Calculated properties

According to DD-RSH-CAM, hafnium incorporated on the magnesium sublattice in ordered Mg₀.₅Zn₀.₅Se [P4̄m2] (an ordered alloy) (remark: spin-orbit coupling matters here, and is left out; less sure for a partly filled d or f shell) has a (2+/+) defect level above the top of the valence band of 2.31 eV and a (2+/+) defect level below the bottom of the conduction band of 1.44 eV.
At the r2SCAN level, platinum incorporated on the aluminum sublattice in sapphire (Al₂O₃) (net spin 0 μB at charge +1 and 1 μB at charge 0) (remark: this method missed its lab check) shows a (+/0) defect level above the top of the valence band of 3.37 eV and a (+/0) defect level below the bottom of the conduction band of 3.78 eV.
According to DD-r2SCAN, tungsten incorporated on the silicon sublattice in 3C-SiC [F4̄3m] (net spin 0 μB at charge +2 and 1 μB at charge +1) has a (2+/+) defect level above the top of the valence band of 1.21 eV and a (2+/+) defect level below the bottom of the conduction band of 1.39 eV.
According to r2SCAN with HSE06 band edges, nickel incorporated on the cerium sublattice in ceria (CeO₂) (remark: less sure for a partly filled d or f shell; r2SCAN misplaces the host's 4f levels; an unsure finite-size correction; the host's gap may be too narrow; this method missed its lab check) has a (6+/5+) defect level above the top of the valence band of 0.42 eV and a (6+/5+) defect level below the bottom of the conduction band of 3.21 eV.
According to HISS, magnesium incorporated on the zirconium sublattice in monoclinic ZrO₂ [P2₁/c] (net spin 1 μB at charge -1 and 0 μB at charge -2) (remark: one charge is never the lowest (negative U); this method missed its lab check) has a (-/2-) defect level above the top of the valence band of 1.63 eV and a (-/2-) defect level below the bottom of the conduction band of 4.50 eV.
According to HSE06, a defect pair of tantalum incorporated on the hafnium sublattice and an interstitial hydrogen atom in ordered Hf₀.₅Zr₀.₅O₂ [Pc] (net spin 1 μB at charge +1 and 0 μB at charge 0, in a metastable form at charge +1) (remark: one charge is never the lowest (negative U)) has a (+/0) defect level above the top of the valence band of 3.04 eV and a (+/0) defect level below the bottom of the conduction band of 2.58 eV.
At the r2SCAN with HSE06 band edges level, an interstitial cobalt atom in rutile GeO₂ (remark: a lower state may be missing; less sure for a partly filled d or f shell; an unsure finite-size correction; the host's gap may be too narrow) shows a (3+/2+) defect level above the top of the valence band of 1.72 eV and a (3+/2+) defect level below the bottom of the conduction band of 2.03 eV.
At the DD-r2SCAN level, a defect pair of indium incorporated on the gallium sublattice and a native oxygen interstitial in monoclinic Ga₂O₃ (in its lowest form at each charge) (remark: the pair may not be bound; not checked against measurements) shows a (0/2-) defect level above the top of the valence band of 3.76 eV, a pressure coefficient of ε(0/-2) − E_V of -2 meV/GPa and a d[E_C − ε(0/-2)]/dP of 47 meV/GPa.
According to HSE06, free-standing 2H-MoSe₂ monolayer with Hf at the Se site (remark: the defect holds the carrier little better than the perfect sheet does; such values missed their lab check) has a (0/-) defect level above the top of the valence band of 2.18 eV, a (0/-) defect level below the bottom of the conduction band of -0.20 eV and an absolute (0/-1) transition level (vacuum level = 0) of -3.55 eV.
According to DD-RSH-CAM, an interstitial platinum atom in bixbyite In₂O₃ [Ia3̄] (remark: a lower state may be missing; spin-orbit coupling matters here, and is left out; less sure for a partly filled d or f shell; the host's gap may be too wide; this method missed its lab check) has a (4+/2+) defect level above the top of the valence band of 1.94 eV and a (4+/2+) defect level below the bottom of the conduction band of 1.73 eV.
At the r2SCAN+rVV10 with HSE06 band edges level, Sn on S's site in stibnite Sb2S3 [Pnma] (on the 4c site with 3 Sb neighbours at a mean 2.75 Å) shows a (4+/2+) defect level above the top of the valence band of 0.84 eV, a (4+/2+) defect level below the bottom of the conduction band of 0.99 eV, a (2+/0) defect level above the top of the valence band of 0.87 eV, a (2+/0) defect level below the bottom of the conduction band of 0.96 eV, a (0/2-) defect level above the top of the valence band of 1.42 eV and a (0/2-) defect level below the bottom of the conduction band of 0.41 eV.
According to HSE06, Ca on Hf's site next to Ti on Hf's site in monoclinic HfO2 [P21/c] (in its lowest form at each charge) (remark: the pair may not be bound; its two charges lie on unlike sites or axes; not checked against measurements) has a (2-/3-) defect level above the top of the valence band of 4.38 eV, a pressure coefficient of ε(-2/-3) − E_V of 23 meV/GPa and a d[E_C − ε(-2/-3)]/dP of -22 meV/GPa.
According to HSE06, rhenium incorporated on the indium sublattice in zinc-blende InP (net spin 1 μB at charge +1 and 0 μB at charge 0) has a (+/0) defect level above the top of the valence band of 0.56 eV and a (+/0) defect level below the bottom of the conduction band of 0.79 eV.
At the DD-r2SCAN level, a defect pair of aluminum incorporated on the silicon sublattice and an oxygen-site vacancy in ZrSiO₄ [I4₁/amd] (in its lowest form at each charge) (remark: not checked against measurements) shows a (2+/+) defect level above the top of the valence band of 1.33 eV, a pressure coefficient of ε(+2/+1) − E_V of -14 meV/GPa and a d[E_C − ε(+2/+1)]/dP of 41 meV/GPa.
According to HSE06 on r2SCAN geometries, gold interstitial in amorphous Si₃N₄ (mean over cells' lowest sites) (remark: not checked against measurements; a learned potential made the glass; the guest binds to a flaw of the glass in some cells) has a (+/-) defect level above the top of the valence band of 2.26 eV.
At the DD-PBE0 on r2SCAN geometries level, silver interstitial in amorphous Si₄O₅N₂ (mean over cells' lowest sites) (remark: not checked against measurements; a learned potential made the glass; charge or spin leaves the guest in some cells) shows a (2+/+) defect level above the top of the valence band of 0.78 eV, a (+/0) defect level above the top of the valence band of 4.28 eV and a (0/-) defect level above the top of the valence band of 4.68 eV.
According to DD-r2SCAN, a defect pair of substitutional carbon and an interstitial chlorine atom in diamond cubic Si [Fd3̄m] (net spin 0 μB at charge +1 and 1 μB at charge 0) has a (+/0) defect level above the top of the valence band of 0.86 eV and a (+/0) defect level below the bottom of the conduction band of 0.29 eV.
According to DD-RSH-CAM, Pt on Dy's site in Dy2O3 [Ia-3] (on the 24d site with 6 O neighbours at a mean 2.28 Å) (remark: spin-orbit coupling matters here, and is left out; less sure for a partly filled d or f shell; a charge may not be stable; the host's gap may be too wide) has a (+/0) defect level above the top of the valence band of 3.44 eV, a (+/0) defect level below the bottom of the conduction band of 3.29 eV, a (0/-) defect level above the top of the valence band of 3.53 eV and a (0/-) defect level below the bottom of the conduction band of 3.20 eV.
At the G₀W₀@r2SCAN + r2SCAN relaxation energies level, Ru on Bi's site in Aurivillius-phase SrBi2Ta2O9 [Cmc21] (remark: less sure for a partly filled d or f shell; an unsure finite-size correction; the carriers may be the host's own; a charge may not be stable; the host's gap is unsure; not converged with the cell's size; not checked against measurements) shows a (5+/4+) defect level above the top of the valence band of 0.58 eV.
At the r2SCAN+rVV10 + SOC level, interstitial H inside the layer in free-standing monolayer 1T-PtS2 (remark: the same atoms are lower as another defect; its spin or shape changed in this method; such values missed their lab check) shows a (+/0) defect level above the top of the valence band of 0.10 eV, a (+/0) defect level below the bottom of the conduction band of 1.91 eV and an absolute (+1/0) transition level (vacuum level = 0) of -6.49 eV.
At the HSE06 level, tin incorporated on the selenium sublattice in α-GeSe [Pnma] (remark: a charge may not be stable) shows a (4+/2+) defect level above the top of the valence band of 0.18 eV and a (4+/2+) defect level below the bottom of the conduction band of 1.18 eV.
At the DD-RSH-CAM level, an interstitial sodium atom in cubic La₂O₃ (remark: r2SCAN misplaces the host's 4f levels; a lower state may be missing; a less sure level; may be too shallow; the host's gap may be too wide; this method missed its lab check) shows a (+/0) defect level above the top of the valence band of 5.41 eV and a (+/0) defect level below the bottom of the conduction band of 0.81 eV.
According to HSE06, a defect pair of silver incorporated on the zinc sublattice and a zinc-site vacancy in cubic ZnS (in its lowest form at each charge) (remark: the pair may not be bound; not checked against measurements) has a (2-/3-) defect level above the top of the valence band of 1.89 eV.
At the DD-PBE0 on r2SCAN geometries level, iridium interstitial in amorphous GeSe₂ (mean over cells' lowest sites) (remark: not checked against measurements; a learned potential made the glass; the guest binds to a flaw of the glass in some cells) shows a (+/0) defect level above the top of the valence band of 1.03 eV and a (0/-) defect level above the top of the valence band of 1.06 eV.